DFT results

TASK on r2SCAN geometries predicts that AlAs (F-43m) with Sn replacing 1.56% of the Al atoms (3.4×10²⁰ cm⁻³) (periodic neutral impurities, r2SCAN lattice of the undoped host, spin-orbit coupling neglected) (remark: not checked against measurements; dopant states pin the Fermi level, so the carrier count is an estimate) has a CBM weight on Sn of 2.6 % and an energy of the minority-spin conduction band edge relative to the majority-spin edge of 0.014 eV. r2SCAN+rVV10 predicts that a gain peak (mostly the O-H stretch of hydrogen-bonded OH bonded to three Al; the highest in wavenumber of 3 such) in the infrared difference spectrum (after less before, reacting groups only, field normal to the surface, 20 cm-1 line width) of the step O-H* + SiMe3(NMe2) → O-SiMe3* + HNMe2 on hydroxylated α-Al2O3(1-102) with terminal and bridging OH densities of 4.1 and 4.1 nm⁻² (slab model with a cell area of 1.2 nm²) (remark: not checked against measurements; the product may have lower forms) has an IR intensity gained per cell (single-line equivalent at equal height) of 230 km/mol. PBEsol gives the solute Mn on the (0001) surface of Ru (space group P63/mmc) (unreconstructed, with the A step (close-packed, with a square microfacet), on the vicinal (01-19) surface with terraces 10.5 Å wide on average, between A and B steps in turn, one Mn per 8.1 Å of step, with Mn as an adatom on the terrace, in an fcc hollow) a vertical distance above the unrelaxed terrace plane of 1.91 Å and a nearest Mn–Ru separation of 2.51 Å. r2SCAN on HSE06 geometries gives substitutional N next to substitutional N in diamond (C) (charge +1, spin 1/2, about D3d symmetry, nucleus: C with 1 N at 1.48 Å and 3 C at 1.53 to 1.55 Å, 1.48 Å from the atom with the most spin, mean of 6 alike) a Voronoi spin population of the atom of -0.006 electrons. harmonic transition-state theory on r2SCAN+rVV10//rev-vdW-DF2 gives the reaction Rh(C2H4)2(Cp)* → Rh(cyclo[CCHCHCHCH])(C2H4)2* + H* on Rh(211) precovered with 1.7 (Cp) per nm² (periodic surface cell of 1.78 square nanometres) (remark: the same calculation in rev-vdW-DF2 missed its lab check on clean surfaces' barriers; the layer rearranges into a higher form than its reference, and a lower one may exist; an adsorbate's ring lies on the surface, and has nearly left its metal; an adsorbed state may be short-lived; the search may have missed a lower arrangement of the layer; the slab's lower magnetic state isn't used; may be too fast, as any rise to the separated fragments isn't counted) a base-10 logarithm of the forward reaction rate constant in s⁻¹ at 200 °C of 6.8, a base-10 logarithm of the forward reaction rate constant in s⁻¹ at 300 °C of 8.0 and a base-10 logarithm of the forward reaction rate constant in s⁻¹ at 400 °C of 8.9. HSE06+D3(BJ)//r2SCAN+rVV10 predicts that a 2-atom Pd cluster on bare Si(100), with buckled dimers (p(2×2)) (lowest form found, unreacted with the surface) (remark: the same calculation in r2SCAN+rVV10 missed its lab check; an atom lies within the surface; the intact adatom is only metastable) has an island binding energy per atom with respect to well-separated adatoms (> 0 if bound) of -0.05 eV and a single-atom removal energy, referenced to an isolated adatom on the surface of -0.11 eV. HSE06 ΔSCF on r2SCAN+rVV10 geometries gives a surface Zn atom (bonded to 3 O, and to Cl of the adsorbate; 1.1 Å below the adsorbate-free surface's top heavy atom; one of 3 alike) beside reacted SiMe3Cl (split into C3H9FSi (with F from the slab, with no bond to the surface) and Cl (on Zn)) on fluorinated wurtzite ZnO(0001), with 5.6 bridging F per nm² (θ = 0.92 nm⁻²) (remark: its lab check passed, but had no case like this; the slab has an unscreened polarization field; the slab's own field lowers the top's lines by roughly 0.2 eV against the substrate's; other products may be lower) an EB(Zn 2p3/2) − EB(substrate Zn 2p3/2) of 0.62 eV. PW6B95-D3(BJ)//ωB97X-D3(BJ) gives the gas-phase insertion HfF4 + GeH2 → Hf(GeH2F)F3 (remark: the same calculation in ωB97M-V missed its lab check on transition metals' reaction enthalpies; the bond is only partly broken in the product) an enthalpy change of the reaction at 298 K of -59.4 kJ mol⁻¹. TASK on r2SCAN geometries gives wz-CdS (P6_3mc) with 2.78% In substitution on the Cd sublattice, 5.5×10²⁰ cm⁻³ (ordered neutral dopants, r2SCAN+rVV10 lattice parameters of the pristine host, spin-orbit coupling neglected) (remark: the same calculation in HSE06 missed its lab check) an electron optical mass parallel to c for the rigid-band host at equal carrier concentration of 0.366 m₀ and a rigid-band optical mass m*_opt perpendicular to c of the undoped crystal at matched electron density of 0.413 m₀. LC-ωPBE-D3(BJ)/SMD//B3LYP-D4 gives the reaction of H2F3⁻ with the SiGe oxide model cluster Si(OH)3-OGe(OH)3 in water that breaks the Si–O bond (3 additional explicit water molecules, 1 M etchant, associative mechanism) (remark: this method missed its lab check; the change with temperature is unreliable) a log10 of the Eyring rate constant per bond (s⁻¹) at 80 °C and 1 M etchant of 4.1. PBEsol on rescaled r2SCAN geometries gives a freestanding [001]-oriented nanowire, 0.76 nm in diameter, of Ni2Si (space group Pnma) (30-atom Ni20Si10 repeat unit, axial transport at 300 K) (remark: not checked against measurements) a ballistic conductance of 2.44 G₀, a ballistic conductance per unit cross-sectional area of 0.416 ×10¹⁵ S/m², a specific ballistic conductance (G/A) divided by its bulk value of 0.679, a σ/σ_bulk in the constant relaxation time approximation with τ = τ_bulk of 0.270 and a percentage of ballistic conductance carried by majority-spin electrons of 57 %. optB86b-vdW on r2SCAN geometries gives vacancy-mediated migration of K in NiSi (space group Pnma) (Si sublattice, paired with V_Si, lattice parameters b < a < c) (remark: not checked against measurements; the host rearranges differently round the pair and the lone vacancy) an impurity–vacancy binding energy (positive if attractive) of 0.75 eV. r2SCAN+rVV10 predicts that an α-In2Se3-type monolayer of AlGaSe3 (Se-Al-Se-Ga-Se from the bottom) (uniform switching at fixed lattice from fourfold-below, sixfold-above, s = path length summed over all atoms, polar form having its fourfold metal below) (remark: not checked against measurements) has a vertical position of the middle anion relative to the mean of the two metal heights (positive up) at s = 2.46 Å of -0.04 Å, a vertical position of the middle anion relative to the mean of the two metal heights (positive up) at s = 2.79 Å of -0.12 Å, a vertical position of the middle anion relative to the mean of the two metal heights (positive up) at s = 3.15 Å of -0.21 Å, a vertical position of the middle anion relative to the mean of the two metal heights (positive up) at s = 3.47 Å of -0.28 Å, a vertical position of the middle anion relative to the mean of the two metal heights (positive up) at s = 3.78 Å of -0.34 Å and a vertical position of the middle anion relative to the mean of the two metal heights (positive up) at s = 4.12 Å of -0.38 Å. LAK on r2SCAN geometries predicts that an H atom (of a hydroxyl; nearest O at 1.006 and 1.64 Å; its O has Zn at 1.97 Å (which has 4 O), Zn at 2.13 Å (4 O), In at 2.30 Å (5 O)) at interstitial H (charge -1; as a hydroxyl; nearest metals Zn at 2.3 Å, Zn at 2.3 Å, Zn at 2.5 Å, Zn at 2.5 Å and In at 2.6 Å) in non-crystalline In-Zn oxide of metal composition In:Zn = 1:5 (remark: such values missed their lab check, which had only other elements; a learned potential made the glass; it may ionize in a larger cell; metals trap two of the electrons, and in HSE06 such forms are almost never as stable as charge +1) has a ²H quadrupole coupling constant C_Q of 0.172 MHz and a ηQ of 0.06. r2SCAN gives a Si dangling bond (backed by two Si and one Ge, a model of the Pb1 centre) near the interface of SiO2 on Si0.5Ge0.5(001) with the in-plane lattice parameter of the Si0.5Ge0.5 fixed to that of Si (1.0 Å into the Si0.5Ge0.5 from interface 1, total charge 0, reaction: Si• + HF → Si-F + H) (remark: one path at one site in one model; a route with other bond changes is lower; the released atom ends up bonded, not free; not checked against measurements) a ΔE‡ (forward) of 1.75 eV and a barrier height for the reverse reaction of 1.56 eV. r2SCAN+rVV10 predicts that Pca2₁ Hf0.5Zr0.5O2 with an uncompensated oxygen-vacancy concentration of 1.56% of the O sublattice ((001) layer under equibiaxial strain of 0%, one Hf16Zr16O63 special quasi-random cell, domain-wall-free switching with interchange of spacer and polar sublayers) has a volume per cation site (TS) of 33.55 Å³ and a calculated band gap (at the transition state) of 1.7 eV. TASK predicts that In_As near the HfO2/InAs(001) interface with In termination of the InAs (1.1 Å into the InAs from interface 2, the lower cation-terminated (001) face of InAs against HfO2, at a site bonded to 4 In) (remark: one site in one model; the same calculation in HSE06 missed its lab check) has a U_eff (q = -1) of 0.17 eV. r2SCAN gives an interstitial N atom next to a missing Ca atom in CaSi2 (space group R-3m) (in a hole beside the vacant site) (remark: probably only metastable against splitting into two defects) a ΔV_rel, 192-site supercell of 0.4 Å³, a minimum interatomic distance between the defect atom and Si of 1.78 Å, a distance from the N defect atom to the center of the vacant site of 4.00 Å and a Q_Bader(N), defect atom of -2.32 e. r2SCAN gives cleavage along the (001) plane of NbP (space group I41md) (isostructural with NbAs, split between atomic planes initially 1.91 Å apart, exposing Nb on one face and P on the opposite face) (remark: r2SCAN probably overstates the clean faces' magnetism) a largest local moment μ_max for a cleavage gap opened by 1.4 Å without relaxation of 0.50 μ_B, a largest local moment μ_max for a cleavage gap opened by 1.9 Å without relaxation of 0.69 μ_B, a largest local moment μ_max for a cleavage gap opened by 2.6 Å without relaxation of 0.83 μ_B, a largest local moment μ_max for a cleavage gap opened by 3.6 Å without relaxation of 0.85 μ_B and a maximum local magnetic moment at large rigid separation of 0.83 μ_B. LAK on r2SCAN geometries gives an O atom (bonded to 4 Zn; 3.18 Å from the defect) at an O vacancy (charge 0; the missing O was bonded to 1 Ga and 2 Zn; nearest metals Zn at 1.6 Å, Zn at 1.6 Å, Ga at 2.4 Å, Zn at 2.7 Å and Zn at 2.8 Å) in non-crystalline Ga-Zn oxide of metal composition Ga:Zn = 1:5 (remark: such values missed their lab check; a learned potential made the glass; the sign means little, as η is near 1) a ¹⁷O QCC (C_Q) of 2.35 MHz. r2SCAN ΔSCF on HSE06 geometries predicts that an added O atom (bonded to 1 Zn at 1.96 Å, 1 Hf at 2.08 Å and 1 In at 2.12 Å; 0.7 Å into the amorphous HfO2 from the interface) at interstitial O (charge -2; 0.7 Å into the amorphous HfO2 from the interface) in a stack of non-crystalline HfO2 layer over a non-crystalline In3GaZn2O8 underlayer (remark: atoms' shifts narrowly missed their lab check; one small model of the interface; includes a wider rearrangement of the stack) has a ΔEB(O 1s) referenced to the average line position inside the a-HfO2 layer without the defect of -1.40 eV. r2SCAN molecular dynamics predicts that a recoiling Sb atom in Sb2Te3 (tetradymite structure, bonded to 6 Te, 140-atom cell at 0 K, at r2SCAN+rVV10's lattice, kicked about 3° off [000-1], 49° from pointing at a bonded neighbour, on a line that passes 2.3 Å from the Sb atom 4.0 Å ahead) (remark: not checked against measurements; an atom ends near the limit at which its site counts as vacant) has a threshold displacement energy for Frenkel pair formation (not necessarily involving the struck atom) of 5.51 eV. RPBE//rev-vdW-DF2 predicts that TaCl* → Ta* + Cl* on Al-terminated Al3Ta(110) with 2.9 I/nm² precoverage (periodic surface cell of 1.4 square nanometres) (remark: an adsorbed state may be short-lived) has an ETS − EIS, with the adsorbed reactant as initial state of 0.41 eV and an Ea of the reverse step, with the products adsorbed apart as the reference of 0.35 eV. r2SCAN predicts that Nd-substituted polar orthorhombic HfO2 with Nd on 6.25% of cation sites and 1.56% of the O sites vacant to compensate it (epitaxially strained to the (111) plane of the polar phase at 0% biaxial strain, in its own lowest-energy orientation, single Hf30Nd2O63 SQS) (remark: not checked against measurements) has an energy referenced to the polar Pca21 film of 0.0 meV per formula unit. r2SCAN+rVV10 predicts that a C atom (bonded to N and 2 C; C-N 1.35 Å, C-C 1.40 to 1.41 Å) of intact adsorbed benzotriazole on hydroxylated monoclinic ZrO2(-111) surface (4.5 bridging OH/nm²) (θ = 0.75 nm⁻²) (remark: at best metastable, as a reacted form is lower; a bond of the surface opens) has a perpendicular height above the outermost heavy atom of the adsorbate-free substrate of 3.1 Å. r2SCAN+rVV10 on rescaled r2SCAN geometries gives C trapped at a vacancy of Ti in TiSi2 (space group Cmcm) (C next to 3 Si and 2 Ti, including the vacancy's formation, C taken from diamond, removed Ti referred to the pure element) (remark: not checked against measurements) an E_sol (no ZPE) of 4.84 eV. r2SCAN+rVV10 gives the reaction Cl(g) → Cl(surface) on initially bare Si0.5Ge0.5(100)-p(2×2) with buckled dimers after adsorption of 6.5 Cl per nm² (in-plane supercell area: 1.23 nm2) (remark: this method missed its lab check on metals; one random arrangement of the alloy) a mean ΔE_rxn from zero up to this coverage of -3.84 eV. HSE06 on r2SCAN geometries predicts that an O atom (bonded to 2 In and 2 Zn; 3.17 Å from the defect) at interstitial H (charge -1; as a hydroxyl; nearest metals Zn at 2.4 Å, Zn at 2.5 Å, Zn at 2.5 Å, Zn at 2.6 Å and In at 3.0 Å) in non-crystalline In-Zn oxide of metal composition In:Zn = 2:1 (remark: such values missed their lab check; a learned potential made the glass; it may ionize in a larger cell; metals trap two of the electrons, and in HSE06 such forms are almost never as stable as charge +1) has a ¹⁷O QCC (C_Q) of 2.13 MHz. r2SCAN+rVV10 gives wurtzite Zn0.67Mg0.33O with In on 12.5% of the cation sites and compensating vacancies on 6.25% of the cation sites (stress-free, one quasi-random Zn23Mg16In6O48 cell, uniform polarization reversal through the layered hexagonal structure) a mean displacement of the anion sublattice relative to the cation sublattice of 0.773 Å and a path-averaged Z* per anion of -2.02 e. harmonic transition-state theory on rev-vdW-DF2 predicts that RhCl(CO)2* ⟶ Rh(CO)2* + Cl* on a 12.6 nm⁻² H-precovered, Si-terminated RhSi(011) surface (MnP type, b < a < c) (periodic surface cell of 1.58 square nanometres) (remark: this method missed its lab check on clean surfaces' barriers; the layer rearranges into a higher form than its reference, and a lower one may exist; may be too fast, as any rise to the separated fragments isn't counted) has a log10 of the reactive uptake coefficient at 300 °C, excluding site blocking by the layer of 0.0. r2SCAN on HSE06 geometries gives Sr on Al's site in wurtzite AlN (space group P63mc) (charge 0, spin 1/2, about Cs symmetry, nucleus: Al with 4 N at 1.86 to 1.93 Å, 1.93 Å from the atom with the most spin) (remark: the isotropic part lacks core polarization) an isotropic hyperfine parameter a for ²⁷Al of -18.9 MHz and a ²⁷Al dipolar hyperfine coupling b (A∥ = a_iso + 2b) of 0.61 MHz. rev-vdW-DF2 gives the CCHCHC* → CHCHC* + C* step on the Si-terminated (10-11) surface of hexagonal MoSi2 (remark: this method missed its lab check) an ETS − EIS, with the adsorbed reactant as initial state of 1.40 eV.